B27 FeB(211) surface
functional: r²SCAN
work function: 4.8 eV
experiment: FeB (Pnma): work function = 3.6 eV

spinel MgSc2Te4
functional: r2SCAN+rVV10
volume: 31 Å³ per atom

Ca8Zn3CoSi8O28 in P-4
functional: r2SCAN+U
bulk modulus: 99 GPa

RbBaCoH6 in F-43m
functional: r²SCAN
volume: 14 Å³ per atom

half-Heusler ZrPdGe
functional: r²SCAN
relative energy of the ZrBeSi-type form: 83 meV per atom

Sc2TeSe2 in #12
functional: r²SCAN
net moment: 0.0 μB per atom

YAl2Ge2 in #164
functional: r²SCAN
net moment: 0.0 μB per atom

crednerite (CuMnO2), element: Mn
functional: PBEsol+U+V (U and V by linear response)
largest moment of an atom by PBEsol+U+V: 3.45 μB